Calculated properties

gas-phase dissociative ionization e⁻ + ZrCl4(PMe3) → ZrCl3(PMe3) + Cl⁺ + 2 e⁻ | B2GP-PLYP-D3(BJ)//ωB97X-D3(BJ) (remark: not checked against measurements) | minimum energy thermochemically required for the reaction at 0 K 17.64 eV
pseudomorphic Pt on bare TaC(100), 1 monolayer | r2SCAN+rVV10 | electronic work function (EWF) 4.92 eV | closest film–substrate contact to C, first film layer 1.98 Å | average Bader charge of the first-layer atoms -0.40 e | layer-resolved Hirshfeld spin moment per atom of the top layer, absolute value 0.00 μB | d-band center (ε_d) of the topmost layer relative to E_F -2.58 eV